First-principles data

Mg6Ir2Ag (P-3m1), (0001) surface, 8.5 Å film by DFT-PBEsol -> density of states within about 0.2 eV of the Fermi energy 0.354 states/eV per atom
CuFeSb (P4/nmm), (100) surface, 7.7 Å film by DFT-r2SCAN -> density of states within about 0.2 eV of the Fermi energy 0.528 states/eV per atom, spin polarization P close to the Fermi level -23.43 %, largest local spin magnetic moment μ_spin 3.025 μB
TaRh2 (Cmcm) by DFT-PBEsol -> density of states within about 0.2 eV of the Fermi energy 0.649 states/eV per atom
intermetallic Y₂NiZn (P4/mmm), (110)-oriented surface, 4.8-Å-thick slab by DFT (LDA) -> density of states within about 0.2 eV of the Fermi energy 0.957 states/eV per atom
Ca4Mg (I4/m), (110) surface, 6.8 Å film by DFT-r2SCAN -> density of states within about 0.2 eV of the Fermi energy 1.211 states/eV per atom
intermetallic SrZn₂Al₅ (Immm), (010)-oriented surface, 11.0-Å-thick slab by DFT-r2SCAN (remark: doubtful) -> density of states within about 0.2 eV of the Fermi energy 0.291 states/eV per atom
intermetallic Pt₄Cu₃Al (C2/m), (100)-oriented surface, 7.9-Å-thick slab by DFT-HSE06 (remark: doubtful) -> density of states within about 0.2 eV of the Fermi energy 0.416 states/eV per atom
intermetallic Co₂AgAl (P3m1), (112̄0)-oriented surface, 4.0-Å-thick slab by r2SCAN+rVV10 -> density of states within about 0.2 eV of the Fermi energy 0.669 states/eV per atom, spin polarization P close to the Fermi level -32.87 %, largest local spin magnetic moment μ_spin 2.142 μB
GeSeTe (Pmm2), ultrathin sheet, 2 monolayers by r2SCAN+rVV10 -> density of states within about 0.2 eV of the Fermi energy 0.287 states/eV per atom
U2Ir2Sn (P4/mbm) by HSEsol -> density of states within about 0.2 eV of the Fermi energy 0.551 states/eV per atom, spin polarization P close to the Fermi level 28.76 %, largest local spin magnetic moment μ_spin 1.886 μB
iron titanium silicide (FeTi₂Si₂) (C2/m), (010)-oriented surface, 7.5-Å-thick slab by mBEEF -> density of states within about 0.2 eV of the Fermi energy 0.603 states/eV per atom, spin polarization P close to the Fermi level -4.35 %, largest local spin magnetic moment μ_spin 2.344 μB
Fe2Pt2Ni5, (100) film, about 12 Å thick (on the ordered crystal's own axes), with Pd for the outermost Ni by DFT-PBEsol -> density of states within about 0.2 eV of the Fermi energy 1.017 states/eV per atom, spin polarization P close to the Fermi level -60.52 %, largest local spin magnetic moment μ_spin 2.908 μB
intermetallic Sc₄PtCu₂Al (R3̄m), (112̄0)-oriented surface, 4.6-Å-thick slab by DFT-HSE06 -> density of states within about 0.2 eV of the Fermi energy 0.756 states/eV per atom
manganese mercury selenide (MnHgSe₂) (R3̄m), (112̄0)-oriented surface, 6.7-Å-thick slab by DFT-HSE06 -> density of states within about 0.2 eV of the Fermi energy 0.184 states/eV per atom, spin polarization P close to the Fermi level 77.85 %, largest local spin magnetic moment μ_spin 3.988 μB
TiW2NbO8 (Imm2), (010) surface, 6.9 Å film by TM -> density of states within about 0.2 eV of the Fermi energy 0.500 states/eV per atom
intermetallic Mg₄Au₃Ga (P4/mmm) by DFT-HSE06 -> density of states within about 0.2 eV of the Fermi energy 0.265 states/eV per atom